At the r²SCAN level, HfNi$_4$Ga$_3$ (P4/mmm, tetragonal) shows an avg. Bader charge (Hf) of 1.59 e, an avg. Bader charge (Ni) of -0.52 e and an avg. Bader charge (Ga) of 0.17 e.
At the r2SCAN+rVV10 level, C16H11OCl (P1) shows an avg. Bader charge (C) of 0.05 e, an avg. Bader charge (H) of 0.07 e, an avg. Bader charge (O) of -1.21 e and an avg. Bader charge (Cl) of -0.26 e.
According to r²SCAN, ZnSO$_4$ (Cmcm, orthorhombic) has an avg. Bader charge (Zn) of 1.49 e, an avg. Bader charge (S) of 4.10 e and an avg. Bader charge (O) of -1.40 e.
At the r²SCAN level, PdPt$_2$Zn$_4$ (I4/mmm, tetragonal) shows an avg. Bader charge (Pd) of -0.44 e, an avg. Bader charge (Pt) of -0.87 e and an avg. Bader charge (Zn) of 0.54 e.
At the r2SCAN+rVV10 level, Rb$_3$Y$_2$ScTe$_6$ (C2/m, monoclinic) shows an avg. Bader charge (Rb) of 0.77 e, an avg. Bader charge (Y) of 1.88 e, an avg. Bader charge (Sc) of 1.74 e and an avg. Bader charge (Te) of -1.30 e.
At the r²SCAN level, CuGeSbO$_5$ (C2/c, monoclinic) shows an avg. Bader charge (Cu) of 0.80 e, an avg. Bader charge (Ge) of 2.48 e, an avg. Bader charge (Sb) of 3.09 e and an avg. Bader charge (O) of -1.28 e.
According to r²SCAN, CaIn$_2$F$_8$ (C2/m, monoclinic) has an avg. Bader charge (Ca) of 1.72 e, an avg. Bader charge (In) of 2.22 e and an avg. Bader charge (F) of -0.77 e.
According to r2SCAN+rVV10, NaAuCl$_6$ (C2/m, monoclinic) has an avg. Bader charge (Na) of 0.88 e, an avg. Bader charge (Au) of 0.84 e and an avg. Bader charge (Cl) of -0.29 e.
At the r²SCAN level, HfCuAl (Imma, orthorhombic) shows an avg. Bader charge (Hf) of 1.09 e, an avg. Bader charge (Cu) of -1.36 e and an avg. Bader charge (Al) of 0.27 e.
According to r²SCAN, Ru$_3$IrO$_8$ (Immm, orthorhombic) has an avg. Bader charge (Ru) of 1.86 e, an avg. Bader charge (Ir) of 1.90 e and an avg. Bader charge (O) of -0.94 e.
At the r²SCAN level, Tb2RuGe2 (C2/m) shows an avg. Bader charge (Tb) of 1.48 e, an avg. Bader charge (Ru) of -0.99 e and an avg. Bader charge (Ge) of -0.98 e.
According to r2SCAN+U, InTi$_2$F$_8$ (Immm, orthorhombic) has an avg. Bader charge (In) of 1.01 e, an avg. Bader charge (Ti) of 2.36 e and an avg. Bader charge (F) of -0.72 e.
At the r²SCAN level, CrSbS$_2$ (R-3m, rhombohedral) shows an avg. Bader charge (Cr) of 1.41 e, an avg. Bader charge (Sb) of 0.47 e and an avg. Bader charge (S) of -0.94 e.
According to r²SCAN, RbCuUS$_4$ (P-1, triclinic) has an avg. Bader charge (Rb) of 0.84 e, an avg. Bader charge (Cu) of 0.53 e, an avg. Bader charge (U) of 2.15 e and an avg. Bader charge (S) of -0.88 e.
At the r²SCAN level, Ba$_2$(C$_3$O$_3$N$_3$)(OCN) (P-1, triclinic) shows an avg. Bader charge (Ba) of 1.68 e, an avg. Bader charge (C) of 1.86 e, an avg. Bader charge (O) of -1.33 e and an avg. Bader charge (N) of -1.38 e.
According to r2SCAN+rVV10, C$_{15}$H$_{12}$CoN$_6$O$_3$ (P-1, triclinic) has an avg. Bader charge (Co) of 1.47 e, an avg. Bader charge (C) of 0.53 e, an avg. Bader charge (O) of -1.19 e, an avg. Bader charge (N) of -1.36 e and an avg. Bader charge (H) of 0.19 e.
At the r²SCAN level, RaTiTeO$_6$ (P-31c, trigonal) shows an avg. Bader charge (Ra) of 1.75 e, an avg. Bader charge (Ti) of 2.35 e, an avg. Bader charge (Te) of 3.42 e and an avg. Bader charge (O) of -1.25 e.
At the r²SCAN level, PdPt4Sb (P-1) shows an avg. Bader charge (Pd) of 0.06 e, an avg. Bader charge (Pt) of -0.27 e and an avg. Bader charge (Sb) of 1.01 e.
According to r2SCAN+rVV10, AuSbS$_3$ (P2$_1$/c, monoclinic) has an avg. Bader charge (Au) of 0.43 e, an avg. Bader charge (Sb) of 1.25 e and an avg. Bader charge (S) of -0.56 e.
According to r²SCAN, CaNi2Ga3 (P6/mmm) has an avg. Bader charge (Ca) of 1.37 e, an avg. Bader charge (Ni) of -0.47 e and an avg. Bader charge (Ga) of -0.14 e.
At the r2SCAN+U level, Np2SnF11 (Ibam) shows an avg. Bader charge (Np) of 2.68 e, an avg. Bader charge (Sn) of 2.89 e and an avg. Bader charge (F) of -0.75 e.
According to r²SCAN, Ba$_7$Pd$_4$Pt (Cm, monoclinic) has an avg. Bader charge (Ba) of 1.10 e, an avg. Bader charge (Pd) of -1.51 e and an avg. Bader charge (Pt) of -1.63 e.
According to r²SCAN, MgP$_4$ (P2$_1$/c, monoclinic) has an avg. Bader charge (Mg) of 1.65 e and an avg. Bader charge (P) of -0.41 e.
According to r²SCAN, Ba$_4$Ir (Fdd2, orthorhombic) has an avg. Bader charge (Ba) of 0.55 e and an avg. Bader charge (Ir) of -2.20 e.
According to r²SCAN, Y3Pd12Sb (P4/mmm) has an avg. Bader charge (Y) of 1.74 e, an avg. Bader charge (Pd) of -0.49 e and an avg. Bader charge (Sb) of 0.68 e.
According to r²SCAN, RbBrF$_2$ (P6$_3$/mmc, hexagonal) has an avg. Bader charge (Rb) of 0.93 e, an avg. Bader charge (Br) of 0.40 e and an avg. Bader charge (F) of -0.66 e.
According to r²SCAN, Zr4TiIn5 (P4/mmm) has an avg. Bader charge (Zr) of 0.86 e, an avg. Bader charge (Ti) of 0.95 e and an avg. Bader charge (In) of -0.88 e.
At the r2SCAN+U level, CuInVO$_5$ (P2$_1$/c, monoclinic) shows an avg. Bader charge (Cu) of 1.28 e, an avg. Bader charge (In) of 2.03 e, an avg. Bader charge (V) of 2.29 e and an avg. Bader charge (O) of -1.12 e.
According to r²SCAN, ScPd$_2$Cu (P4/mmm, tetragonal) has an avg. Bader charge (Sc) of 1.64 e, an avg. Bader charge (Pd) of -0.75 e and an avg. Bader charge (Cu) of -0.14 e.
According to r²SCAN, Ir$_3$ZnIn$_2$ (P4/mmm, tetragonal) has an avg. Bader charge (Ir) of -0.82 e, an avg. Bader charge (Zn) of 0.62 e and an avg. Bader charge (In) of 0.92 e.
According to r²SCAN, Ta3Cr8In (P3m1) has an avg. Bader charge (Ta) of 0.70 e, an avg. Bader charge (Cr) of -0.26 e and an avg. Bader charge (In) of -0.05 e.
According to r²SCAN, Y3In (Immm) has an avg. Bader charge (In) of -2.14 e.